{"compound": "Al4 Au3 Pd1", "space_group": "Cc", "method": "DFT (PBEsol)", "atomic volume [Å^3/atom]": 16.5}
{"compound": "Pb2Bi2S3Po2", "space_group": "P-3m1", "system": "Se substituting for Po, 1 in 8", "method": "r2SCAN+rVV10", "unit cell dimension a [Å]": 4.255, "unit-cell parameter c [Å]": 17.00, "avg. dopant–NN distance (3 neighbors) [Å]": 2.860, "volumetric strain based on volume per atom [%]": -0.943}
{"compound": "Cu1 Ge2 Sc2", "space_group": "C2/m", "system": "(0 1 0) surface, 6.0 Å thick film", "method": "DFT (PBEsol)", "electronic density of states near the Fermi level (within about 0.2 eV) [states/eV per atom]": 0.692}
{"compound": "YScN2", "space_group": "Pmm2", "system": "neutral Sc-on-Y antisite (site 3 of 4), 32-atom cell, from the pure elements", "method": "r2SCAN meta-GGA", "formation energy [eV]": -0.35}
{"compound": "Ba2NiTe4O10Cl2", "space_group": "P-1", "method": "DFT (PBEsol)", "maximum spin magnetic moment on a single atom [Bohr magnetons]": 1.497}
{"compound": "Ge1 Ni2 Zn3", "space_group": "Fd-3m", "system": "manganese at the nickel position (Mn_Ni), 1 out of 8", "method": "DFT (PBEsol)", "ΔE_sub [eV]": 1.00}
{"compound": "Ir3 Mg2 Zr1", "space_group": "P2/m", "system": "hafnium at the zirconium position (Hf_Zr), 1 out of 8", "method": "r2SCAN meta-GGA", "electronic density of states near the Fermi level (within about 0.4 eV) [states/eV per atom]": 0.289}
{"compound": "Ga1 Pt4 Sc5", "space_group": "P4/mmm", "system": "neutral antisite scandium on the platinum sublattice (Sc_Pt) (site 2 of 2), 40-atom supercell", "method": "OFR2", "electronic density of states near the Fermi level (within about 0.4 eV) [states/eV per atom]": 0.622}